Calculated properties

Task: estimate the transition-state theory on rev-vdW-DF2//r2SCAN+rVV10 result for tricarbonyl(trimethylenemethane)ruthenium adsorbed on a full inhibitor layer of acetone (bound by acetone → C3H5O* + ½ H2; 3.4 per nm²), less one molecule per cell, on clean TiN(100) surface (in-plane cell area 1.78 nm², pressure of the gas 10 Pa) (remark: not checked against measurements; with estimated vibrations).
Answer: log10 of the equilibrium fractional coverage by the intact molecule, ignoring reactions (250 °C) -9.0